* Bi_6/1T-SnS2 (monolayer), most stable 3D or vertical isomer: r²SCAN+rVV10 shortest Bi-Bi distance within the cluster 2.93 Å, shortest distance to a surface S atom 2.78 Å, net Bader charge on the cluster 1.05 e, net Hirshfeld spin moment on the cluster 0.0 μB, adhesion energy against the free cluster frozen in this shape (positive if bound) 1.93 eV
* monoclinic HfO2 in P2_1/c, no. 14, Ba_Hf-W_Hf associate, charge -2, spin 1, about C1 symmetry, nucleus: Hf with 7 O at 2.05 to 2.25 Å, 3.46 Å from the atom with the most spin: r²SCAN on HSE06 geometries net spin on the atom (in its Voronoi cell) 0.005 electrons
* amorphous Ga-Zn mixed oxide with a molar Ga-to-Zn ratio of 2:1, Ga atom (with a share of the trapped electrons; neighbours O at 1.86, 1.87 and 1.92 Å; nearest metal Ga at 2.43 Å; 2.77 Å from the defect) at an O vacancy (charge 0; the missing O was bonded to 3 Ga; nearest metals Ga at 1.4 Å, Ga at 2.2 Å, Ga at 2.8 Å, Zn at 3.3 Å and Ga at 3.3 Å): r²SCAN ΔSCF (remark: not checked against measurements; a learned potential made the glass) core-level Ga 2p binding-energy shift (relative to its element's mean in the defect-free film) -0.67 eV
* TaC in Fm-3m, no. 225, Ir diffusion by exchange with a vacancy, substitutional on the C site, paired with V_C: DFT-r2SCAN Bader charge of Ir (at the transition state) -1.31 e, magnetic moment of Ir (at the transition state) 0 μB, relaxation volume (at the transition state) 18.9 Å³, shortest Ir-C distance (at the transition state) 2.02 Å, shortest Ir-Ta distance (at the transition state) 2.43 Å
* MFM capacitor at V = 0 (film: Pca21 ZrO2 (001), both electrodes: TiN (111) with Ti termination), 8 cation planes thick, rock-salt TiN strained to fit the film, abrupt single-domain model, polarization counted from cubic fluorite, with 1/2 O added for each outermost cation at its top interface, at the bottom electrode: RPBE on r²SCAN+rVV10 geometries (remark: the same calculation in r2SCAN+rVV10 missed its lab check; a band edge is near the Fermi level in r2SCAN+rVV10, so carriers may spill into the film; electrons in the film probably pin an interface's barrier; includes any change in the interface's bonding) change in the electron barrier on polarization switching (pointing away from the electrode minus toward it) 0.59 eV
* B1 MgO, point defect Ti_Mg, spin magnetic moments of 1 and 2 μB in charge states +1 and 0, respectively: DFT-HSE06 transition level above valence band (+1/0) 4.95 eV, transition level below conduction band (+1/0) 1.59 eV
* complexation reaction [Ag(C3H4N2)(OH)] + C3H3N2⁻ → [Ag(C3H3N2)2]⁻ + H2O in water, ligand, in any protonation state: imidazole: ωB97M-V/C-PCM//B3LYP-D4 with no outer waters (remark: the same calculation in ωB97M-V/SMD missed its lab check) log10 of the binding constant at 25 °C 10.8
* amorphous In-Ga-Zn oxide (In:Ga:Zn = 5:1:6), O atom (neighbours Zn at 1.96 Å (which has 4 O), Zn at 1.98 Å (4 O), Zn at 2.03 Å (4 O), In at 2.20 Å (5 O); 2.44 Å from the defect) at an O vacancy (charge 0; the missing O was bonded to 2 In and 2 Zn; nearest metals In at 1.6 Å, In at 1.9 Å, Zn at 2.3 Å, Zn at 2.7 Å and Zn at 2.9 Å): r²SCAN with half a core hole (remark: such values missed their lab check; a learned potential made the glass) shift of the onset of the O K-edge absorption (relative to the same atom without the defect) -0.20 eV, shift of the centroid of the O K-edge absorption (relative to the same atom without the defect) -0.51 eV
* wurtzite GaN in P6_3mc, no. 186, Cd_Ga-Zn_Ga associate, total spin moment of 1 μB in the -1 charge state and 0 μB in the -2 charge state, with a metastable structure in the -2 charge state: DD-r²SCAN + one-dimensional multiphonon theory with HSE06 coupling (remark: the pair isn't bound at some charges; from an extrapolated curve; other routes probably dominate; such values missed their lab check badly, and real capture can be far faster) direct multiphonon capture cross-section at 300 K (hole capture at charge -2) 6.2e-19 cm²
* a-HfO2 between platinum (111) contacts, O atom (bonded to 1 H at 0.99 Å and 3 Hf at 2.23 to 2.66 Å; bonded to the added H; 2.8 Å into the amorphous HfO2 from the electrode's outer plane) at H on O's site (1.9 Å into the amorphous HfO2 from the electrode's outer plane) in a stack: LAK ΔSCF on r²SCAN geometries (remark: atoms' shifts narrowly missed their lab check; one small model of the interface; the stack has a lower, rebuilt form; includes a wider rearrangement of the stack; atoms move off their sites) core-level O 1s binding-energy shift (relative to the same atom without the defect) 1.40 eV
* polar orthorhombic (Pca21) ZrO2 with uncompensated vacancies on 3.12% of the O sites, (111) film at 0% biaxial strain, Zr32O62 cell, uniform polarization reversal through the tetragonal structure: HSE06 on r²SCAN+rVV10 geometries (remark: not checked against measurements) switching barrier 41.8 meV per formula unit
* W(110) (clean surface), Si atom (bonded to H, and to 3 W of the surface) of intact adsorbed Si2H6, surface concentration Γ = 0.88 nm⁻²: r²SCAN ΔSCF on r²SCAN+rVV10 geometries (remark: its lab check passed, but had no case like this; partly dissociated, with a bond stretched by over 18%; at best metastable, as a reacted form is lower) core-level Si 2p3/2 binding energy (from the Fermi level, calibrated to one measured line) 99.96 eV